DFT results

Within SG4, Ru substituting for Mo in Ti4MoC4N (space group R-3m) (1 in 4) (remark: doubtful: it includes the strain energy of another functional's geometry) is found to have a ΔE_sub of 1.77 eV.
A (101)-oriented surface of MgRh₃V₂ (space group P4/mmm, #123) (10.9 Å thick) was studied in optB88-vdW, where its work function Φ equals 4.47 eV.
Within HSE, Bi_Se in SeTeW (space group Pmmn, #59) (1 of 8 replaced) (remark: doubtful: it includes the strain energy of another functional's geometry) is found to have a ΔE_sub of 2.48 eV.
Ti substituting for Sc in ScPtGa (space group Pnma) (1 in 8) was studied in OFR2 (remark: doubtful: it includes the strain energy of another functional's geometry), where its ΔE_sub equals 0.98 eV.